{"formula": "SnSi4CGe4", "sg": "R3m", "case": "pressure: 4 GPa", "xc": "DFT (PBEsol)", "density of states within about 0.2 eV of the Fermi level [states/eV per atom]": 0.150}
{"formula": "ThRu2Ga2", "sg": "I4/mmm", "xc": "AM05", "density of states within about 0.2 eV of the Fermi level [states/eV per atom]": 0.446}
{"formula": "Rh2AgCu3", "sg": "Pm", "xc": "revPBE", "density of states within about 0.2 eV of the Fermi level [states/eV per atom]": 0.828}
{"formula": "TaSi3C2Ge2", "sg": "P3m1", "xc": "rev-vdW-DF2", "density of states within about 0.2 eV of the Fermi level [states/eV per atom]": 0.220}
{"formula": "HgSnAsBi", "sg": "R3m", "case": "pressure: 2 GPa", "xc": "DFT (PBE)", "density of states within about 0.2 eV of the Fermi level [states/eV per atom]": 0.427}
{"formula": "AlSb", "sg": "P4/mmm", "case": "lattice fixed to that of SnSb", "xc": "DFT (PBE)", "density of states within about 0.2 eV of the Fermi level [states/eV per atom]": 0.514}
{"formula": "Ta2CO", "sg": "P-6m2", "xc": "DFT (PBE)", "density of states within about 0.2 eV of the Fermi level [states/eV per atom]": 0.040}
{"formula": "IrCo", "sg": "Pm", "case": "biaxially strained by -3% in the (010) plane, cell otherwise fixed", "xc": "DFT (PBE)", "density of states within about 0.2 eV of the Fermi level [states/eV per atom]": 1.251, "spin polarisation near the Fermi level [%]": -10.09, "largest spin moment on one atom [μB]": 1.509, "energy relative to the unstrained cell [meV/atom]": 48.20, "mean in-plane stress, positive in tension [GPa]": -21.62}
{"formula": "LaYNi2O6", "sg": "P4/mmm", "xc": "DFT (PBEsol)", "density of states within about 0.2 eV of the Fermi level [states/eV per atom]": 0.302}
{"formula": "hcp Pd", "sg": "P63/mmc", "xc": "DFT (PBEsol)", "density of states within about 0.2 eV of the Fermi level [states/eV per atom]": 2.347, "mean Fermi velocity [10⁵ m/s]": 2.500}
{"formula": "Sn2GeC", "sg": "P-4m2", "case": "pressure: 6 GPa", "xc": "DFT (LDA)", "density of states within about 0.2 eV of the Fermi level [states/eV per atom]": 0.112}
{"formula": "LaPd2Si3", "sg": "P6/mmm", "case": "lattice fixed to that of LaPd2Ga3", "xc": "DFT (PBE)", "density of states within about 0.2 eV of the Fermi level [states/eV per atom]": 0.434}
{"formula": "ZrNi4Zn", "sg": "F-43m", "case": "uniaxially strained by +1.6% along [001], zero transverse strain", "xc": "DFT (PBEsol)", "density of states within about 0.2 eV of the Fermi level [states/eV per atom]": 0.630, "energy relative to the unstrained cell [meV/atom]": 2.230, "uniaxial stress, positive in tension [GPa]": 4.189}
{"formula": "B2 TiRu", "xc": "PBEsol+SOC", "density of states within about 0.2 eV of the Fermi level [states/eV per atom]": 0.260, "mean Fermi velocity [10⁵ m/s]": 6.874}
{"formula": "Sr2BiNbO6", "sg": "P4/mmm", "xc": "DFT (PBE)", "density of states within about 0.2 eV of the Fermi level [states/eV per atom]": 0.132}
{"formula": "Fe2GaSb", "sg": "P2_1", "xc": "DFT (PBE)", "density of states within about 0.2 eV of the Fermi level [states/eV per atom]": 0.970, "spin polarisation near the Fermi level [%]": -50.34, "largest spin moment on one atom [μB]": 1.835}
{"formula": "MoPd2NiGe2", "sg": "P-4m2", "xc": "DFT (LDA)", "density of states within about 0.2 eV of the Fermi level [states/eV per atom]": 1.055}
{"formula": "Hf2TiRuN4", "sg": "Pmmm", "case": "pressure: 6 GPa", "xc": "DFT (PBE)", "density of states within about 0.2 eV of the Fermi level [states/eV per atom]": 0.468}
{"formula": "AgCu3InBi", "sg": "P-6m2", "xc": "LAK", "density of states within about 0.2 eV of the Fermi level [states/eV per atom]": 0.304}
{"formula": "WNiP2", "sg": "P-3m1", "xc": "TPSS", "density of states within about 0.2 eV of the Fermi level [states/eV per atom]": 0.237}
{"formula": "W3Ag", "sg": "P2/m", "case": "+3% equibiaxial strain in (010)", "xc": "DFT (PBEsol)", "density of states within about 0.2 eV of the Fermi level [states/eV per atom]": 0.701}
{"formula": "NbMo", "sg": "Cmm2", "case": "-0.5% equibiaxial strain in (001)", "xc": "DFT (r2SCAN)", "density of states within about 0.2 eV of the Fermi level [states/eV per atom]": 0.645, "energy relative to the unstrained cell [meV/atom]": 0.958, "mean in-plane stress, positive in tension [GPa]": -1.560}
{"formula": "Hf2Ni2GeSi3", "sg": "Pm", "xc": "DFT (PBEsol)", "density of states within about 0.2 eV of the Fermi level [states/eV per atom]": 0.505}
{"formula": "PtPd4", "sg": "R-3m", "xc": "DFT (r2SCAN)", "density of states within about 0.2 eV of the Fermi level [states/eV per atom]": 1.855}